{"formula": "orthorhombic Si2N2O", "sg": "Cmc2_1, No. 36", "case": "(B_Si + V_N) complex, charge 0, C1 symmetry, local vibrational mode: the 2nd highest of 2, mostly of atoms other than the defect's B, in a phonon gap", "xc": "RPBE at r2SCAN's lattice", "remark": "its lab check passed, but had no case like this; may lie within the host's longitudinal optical band", "mode frequency (harmonic) [cm-1]": 777}
{"formula": "H interstitial near where Al2O3 meets the (0001) face of Al0.25Ga0.75N", "case": "5.0 Å into the Al0.25Ga0.75N from interface 2, the N face, (000-1), of Al0.25Ga0.75N against Al2O3, bonded to 1 Ga + 1 N at charge +1, bonded to 1 Al + 2 Ga at charge -1", "xc": "TASK", "remark": "one site in one model; shallow levels aren't counted", "energetically favoured charge state with E_F at the top of the Al0.25Ga0.75N valence band [e]": 1, "equilibrium charge state with E_F at the conduction band edge of Al0.25Ga0.75N [e]": -1}
{"formula": "Ta4AlC3", "sg": "P63/mmc", "case": "r2SCAN structure", "xc": "PBEsol + Boltzmann transport with a constant relaxation time", "remark": "the same calculation in r2SCAN missed its lab check on Hall coefficients for a constant mean free path", "ordinary low-field Hall coefficient R_H for B ∥ a at 295 K (negative for electrons) [×10⁻¹⁰ m³/C]": -8.78, "low-field ordinary Hall coefficient R_H at 295 K for B ∥ c [×10⁻¹⁰ m³/C]": -1.70, "direction-averaged initial slope dρ_H/dB of the ordinary Hall resistivity at 295 K (negative if electron-like) [×10⁻¹⁰ m³/C]": -6.42}
{"formula": "4H-SiC", "sg": "P6_3mc, No. 186", "case": "Au_Si, at a hexagonal (h) Si lattice site, total spin moment 2 μB in the -1 charge state and 1 μB in the -2 charge state", "xc": "HSE06", "remark": "from an extrapolated curve; such barriers missed their lab check, and real ones can be far lower", "classical electron capture barrier at charge -1 from the configuration coordinate diagram [eV]": 0.55}
{"formula": "a-Ta2O5 with an OH site density of 4.7 sites/nm²", "case": "HfCl4 adsorbed on a full inhibitor layer of acetic acid (bound by AcOH + OH* → C2H3O2* + H2O; 3.9 per nm²), slab cell with a surface area of 1.27 nm²", "xc": "rev-vdW-DF2//r2SCAN+rVV10", "remark": "not checked against measurements; one patch of a glass that a learned potential made; the slab has a lower form", "molecular adsorption energy, E(surface + molecule) − E(surface) − E(molecule) [eV]": -1.53}
{"formula": "the gas-phase oxidative addition Ir(acac) + CH3OH → IrH(CH3O)(acac)", "case": "acac: acetylacetonate", "xc": "transition-state theory with Eckart tunneling on ωB97M-V//ωB97X-D3(BJ)", "remark": "this method missed its lab check on rates; in ωB97M-V at 300 °C it's limited by collisions, so only an upper bound; overstated, as the saddle lies below the reactants; may be far slower at low pressure", "log10 of the reaction efficiency k/k_coll at 100 °C in the high-pressure limit": 0.0, "log10 of the reaction efficiency k/k_coll at 200 °C in the high-pressure limit": 0.0, "log10 of the reaction efficiency k/k_coll at 300 °C in the high-pressure limit": -0.1, "log10 of the reaction efficiency k/k_coll at 400 °C in the high-pressure limit": -0.4}
{"formula": "splitting of CHCHCH* into co-products C2H2* and CH* on the (111) face of copper", "xc": "r2SCAN+rVV10//rev-vdW-DF2", "remark": "not checked against measurements", "ΔE of reaction with adsorbates at infinite separation [eV]": 0.89}
{"formula": "borophosphosilicate glass with three B and two P to 14 Si (modelled as Si28B6P4O75)", "case": "reaction B-O + HCl → B-Cl + H-O of one molecule with one B-O bond, at one 1.35 Å bond picked as typical, with the attacked B bonded to 3 O, and the leaving O to 1 B and 1 Si at an angle of 142° to the bond", "xc": "r2SCAN+rVV10", "remark": "this method missed its lab check on reaction energies; the glass is a bond-switching model", "Δ_rG at 25 °C and gas partial pressures of 1 bar each [eV]": 1.06, "Δ_rG at 400 °C and gas partial pressures of 1 bar each [eV]": 1.63, "Δ_rG at 900 °C and gas partial pressures of 1 bar each [eV]": 2.36}
{"formula": "gas-phase dissociative ionization e⁻ + AuCl(CNMe) → AuCl⁺ + CNMe + 2 e⁻", "case": "CNMe: methyl isocyanide", "xc": "B2GP-PLYP-D3(BJ)//ωB97X-D3(BJ)", "remark": "not checked against measurements", "0 K thermochemical limit for the reaction [eV]": 13.36}
{"formula": "gaseous HfMe(NMe2)", "case": "name: (dimethylamido)(methyl)hafnium", "xc": "ωB97M-V without VV10//ωB97X-D3(BJ)", "remark": "not checked against measurements; the spin-orbit correction may lower a closed shell slightly too much", "mean electronic polarisability at zero frequency [Å³]": 19.0}
{"formula": "a-SiO2 (1.4 free OH nm⁻²)", "case": "etch step (*O)3Si(OH) + HF(g) + H2O(g) → (*O)3SiF + H2O(g) + H2O(g) (HF replacing OH, with H2O as the proton's relay), Si site, reactant r(Si-O) = 1.62, 1.64, 1.64, 1.66 Å, rupture of the 1.62 Å bond, A_cell = 1.45 nm²", "xc": "rev-vdW-DF2//r2SCAN+rVV10", "remark": "not checked against measurements; one patch of a glass that a learned potential made; one site of one small amorphous model; other bonds change too; the surface is metastable, as it has a lower form", "energy of reaction for infinitely separated reactants and products [eV]": -0.38, "reaction energy ΔE_r (free reactants to adsorbed products, desorption excluded) [eV]": -1.11, "total desorption energy of the two gaseous products [eV]": 0.73}
{"formula": "gaseous Mo(MeCp)(CO)(NO)⁻", "case": "doublet, anion of: carbonyl(methylcyclopentadienyl)(nitrosyl)molybdenum", "xc": "ωB97X-D3(BJ)", "Hirshfeld partial charge on molybdenum [e]": 0.27, "MeCp Hirshfeld charge [e]": -0.42, "net Hirshfeld charge on coordinated CO [e]": -0.35, "Hirshfeld charge on the nitrosyl ligand [e]": -0.50, "Mo Hirshfeld spin population": 0.97, "net spin on the CH₃C₅H₄ ligand in the Hirshfeld scheme": 0.14}
{"formula": "conversion of H2O* + Cl* to HCl* + OH* on the Si termination of C49-TiSi2(021) (cell axes a < c < b)", "xc": "RPBE//rev-vdW-DF2", "remark": "not checked against measurements", "ΔE of reaction with adsorbates at infinite separation [eV]": 0.13}
{"formula": "the reaction CHCO* → CHC* + O* on Ru(10-11)", "xc": "rev-vdW-DF2", "C-O bond length in the transition state (breaking bond) [angstrom]": 1.89, "magnitude of the imaginary vibrational wavenumber at the saddle point, slab kept rigid [cm-1]": 491, "q_Bader(ads) at the TS [e]": -1.18, "ZPE difference between transition state and initial state [eV]": -0.04}
{"formula": "amorphous InGaZnO4 with a low mass density of 5.24 g cm⁻³", "case": "O atom (bonded to 2 Ga and 2 Zn; 2.86 Å from the defect) at an O vacancy holding two H (charge +2; as one H on metal and a hydroxyl; the missing O was bonded to 2 Ga and 1 Zn; nearest metals Ga at 1.8 Å, Zn at 2.0 Å, Ga at 2.7 Å, Zn at 3.1 Å and Zn at 3.6 Å)", "xc": "HSE06 on r2SCAN geometries", "remark": "such values missed their lab check; a learned potential made the glass", "¹⁷O quadrupolar coupling constant C_Q [MHz]": 1.92}
{"formula": "Si dangling bond (backed by three O) with added H near the interface of SiO2 on Si(001)", "case": "in the amorphous SiO2, 3.1 Å away from interface 1", "xc": "r²SCAN", "remark": "one site in one model; a lower structure may be missing; the same calculation in HSE06 missed its lab check", "H binding energy at fixed charge state q = 0 (free-atom reference, positive = bound) [eV]": 4.29, "H binding energy with respect to the isolated atom, Fermi energy at the valence-band edge of Si (positive if binding is favourable) [eV]": 4.29, "E_bind (isolated H atom reference, E_F = E_V + E_g/2 of Si, > 0 if bound) [eV]": 4.29, "hydrogen binding energy referenced to the free atom for a Fermi level at the silicon conduction band edge (positive when bound) [eV]": 4.29}
{"formula": "O vacancy near the interface in Hf0.5Zr0.5O2/SiO2/Si(001)", "case": "2.6 Å into the amorphous SiO2 from interface 3, the second interface of SiO2 with Hf0.5Zr0.5O2, at a site bonded to 1 Hf + 1 Si, Fermi level at the VBM of Si, against O2 molecules", "xc": "r²SCAN", "remark": "one site in one model; not checked against measurements", "E_f (q = +2) [eV]": 6.26, "E_f (q = +1) [eV]": 6.25, "E_f (q = 0) [eV]": 6.41}
{"formula": "cubic ZrC", "sg": "Fm-3m, No. 225", "case": "H bound to the Zr vacancy, 5 Zr neighboring H, with off-lattice displacement of host C", "xc": "r²SCAN", "remark": "not checked against measurements; the lone vacancy reconstructs, with host C displaced off the lattice sites", "E_b of interstitial H to the vacancy (no ZPE, E_b > 0 for attraction) [eV]": 1.75, "E_b of interstitial H to the vacancy (with ZPE, E_b > 0 for attraction) [eV]": 1.90}
{"formula": "freestanding (111)-oriented monoclinic HfO2 (P21/c) thin film with a thickness of 5 cation layers", "case": "4 O per face in a 49 Å² surface unit cell, each replaced with 2 F", "xc": "r2SCAN+rVV10", "remark": "not checked against measurements", "percent change in the distance between cation planes 1 and 2 with respect to the bulk (counting inward from each surface and averaging the two) [%]": 2.9, "percent change in the distance between cation planes 2 and 3 with respect to the bulk (counting inward from each surface and averaging the two) [%]": 0.1}
{"formula": "Ge-Ge bond oxidation by aqueous peracetic acid (Ge cluster model GeF3-GeH3)", "case": "with 3 extra water molecules treated explicitly, 1 mol L⁻¹ etchant, oxidation via a multistep mechanism", "xc": "PBE0-D3(BJ)/SMD//B3LYP-D4", "remark": "this method missed its lab check; B3LYP-D4 and ωB97M-V disagree, so the saddle may be misplaced; ωB97M-V's barriers for Ge and SiGe are far above those from measured etch rates", "overall free-energy barrier ΔG‡ (25 °C, largest climb from the reactants or any earlier minimum) [kJ mol⁻¹]": 77.6, "log10 of the pseudo-first-order Eyring rate constant per bond in s⁻¹ at 25 °C and 1 mol/L etchant": -0.8}
{"formula": "gas-phase dissociative ionization e⁻ + Ta(NMe2)5 → Ta(NMe2)4⁺ + NMe2 + 2 e⁻", "xc": "r2SCAN-D4//ωB97X-D3(BJ)", "remark": "not checked against measurements", "0 K thermochemical limit for the reaction [eV]": 6.98}
{"formula": "a-InGaO (In:Ga = 3:1)", "case": "In atom (bonded to 5 O at 2.07 to 2.13 Å), non-defective cell, melt-quench realization 1", "xc": "LAK on r2SCAN geometries", "remark": "such values missed their lab check, which had only other elements; a learned potential made the glass", "C_Q(¹¹⁵In) [MHz]": -72}
{"formula": "monoclinic (P21/c) ZrO2 with Lu on 12.5% of the cation sites and Nb on 12.5% of the cation sites", "case": "stress-free, one quasi-random Zr24Lu4Nb4O64 cell", "xc": "r²SCAN", "average clamped static dielectric constant": 21.2, "minimum principal value of the static relative permittivity tensor at fixed strain": 17.0, "intermediate principal component of the static permittivity tensor (clamped)": 22.3, "largest principal static dielectric constant at fixed strain": 24.4}
{"formula": "cubic In2O3", "case": "(Ge_In + N_O) complex, charge +1, spin 1/2, on the In site with 6 O at a mean 2.18 Å, about C1 symmetry, nucleus: N with 1 Ge at 1.96 Å and 3 In at 2.21 to 2.50 Å, part of the defect and with the most spin", "xc": "PBEsol on HSE06 geometries", "remark": "this charge is never the stable one", "isotropic ¹⁴N hfcc [MHz]": 20.9, "¹⁴N dipolar HFCC A_dip (A∥ = A_iso + 2A_dip) [MHz]": 31.9, "¹⁴N NQCC [MHz]": 3.97, "local spin population from Voronoi analysis [electrons]": 0.719}
{"formula": "cubic AlNi", "sg": "Pm-3m, No. 221", "case": "Sn_Ni", "xc": "r²SCAN", "remark": "not checked against measurements", "solution energy of Sn relative to bulk Sn and bulk Ni [eV]": 3.65}
{"formula": "gaseous FeBr2", "xc": "PBE0-D3(BJ)", "coordination bond length Fe-Br, central atom to ligand [angstrom]": 2.271, "intrinsic atomic orbital (IAO) charge of the central Fe atom [e]": 1.18, "q(Fe) of the central atom from Bader analysis [e]": 1.17}
{"formula": "a Ge dangling bond (backed by two Si and one Ge) near the interface of SiO2 on relaxed Si0.5Ge0.5(001)", "case": "0.9 Å into the Si0.5Ge0.5 from interface 1, total charge 0, reaction: Ge• + H2O → Ge-OH + H", "xc": "HISS", "remark": "one path at one site in one model; the released atom ends up bonded, not free; the products have a lower arrangement; not checked against measurements", "barrier height for the reverse reaction [eV]": 0.52, "reaction energy (negative = exothermic) [eV]": 0.71}
{"formula": "zinc-blende GaP", "sg": "F-43m", "case": "interstitial P, charge +1, atom: P with 1 P at 2.19 Å and 3 Ga at 2.35 to 2.45 Å, bonded to the defect's own P", "xc": "PBEsol ΔSCF on r2SCAN geometries", "remark": "such values missed their lab check, which had only other elements", "E_B(P 2p) − E_B(P 2p, perfect crystal) [eV]": 0.64}
{"formula": "zinc-blende InAs", "sg": "F-43m, No. 216", "case": "Ge_As, charge state -1", "xc": "HSE06", "diagonal element of the isotropic on-site force-constant matrix of Ge [eV/Å²]": 10.6}
{"formula": "zinc-blende BP", "case": "Mg_B, defect charge -1, concentration 1e20 cm⁻³, carrier-phonon scattering not included", "xc": "HSE06 (partly with r2SCAN force constants) + T-matrix and Boltzmann transport", "remark": "the same calculation in r2SCAN missed its lab check on dopants that give free carriers", "lattice thermal conductivity κ_L at 200 K [W m⁻¹ K⁻¹]": 288, "lattice thermal conductivity κ_L at 400 K [W m⁻¹ K⁻¹]": 135, "lattice thermal conductivity κ_L at 600 K [W m⁻¹ K⁻¹]": 96.4}
{"formula": "gaseous CH2OH", "case": "name: hydroxymethyl radical", "xc": "CCSD(T)//ωB97X-D3(BJ)", "remark": "not checked against measurements; the ion is at best metastable", "anion vertical detachment energy [eV]": 0.62}
{"formula": "V2C", "sg": "Pbcn", "case": "r2SCAN structure, axes a < c < b", "xc": "HSE06", "G/A (ballistic) across (111) [×10¹⁵ S/m²]": 0.338}